DFT results

crystal	space group	system	theory	result
Rh5Cd	P4/mmm	+2.4% strain applied along the [110] axis	DFT (PBEsol)	DOS within ~0.2 eV of EF 1.321 states/eV per atom; strain energy 6.698 meV per atom; stress along the uniaxial loading direction (positive for tension) 6.082 GPa
ScSe	P63/mmc	-	r2SCAN meta-GGA	DOS within ~0.2 eV of EF 0.593 states/eV per atom; ⟨vF⟩ 4.034 10⁵ m/s; G_Hill 52.75 GPa; Hill-averaged Young's modulus 131.6 GPa; elastic stiffness c11 134.2 GPa; elastic stiffness c12 41.69 GPa
TiPd2	I4/mmm	+2% uniaxial strain along [100]	DFT-LDA	DOS within ~0.2 eV of EF 0.597 states/eV per atom; ⟨vF⟩ 3.540 10⁵ m/s; stress along the uniaxial loading direction (positive for tension) -3.003 GPa
Nb2BC	Amm2	-	r2SCAN+rVV10	DOS within ~0.2 eV of EF 0.367 states/eV per atom; ⟨vF⟩ 6.433 10⁵ m/s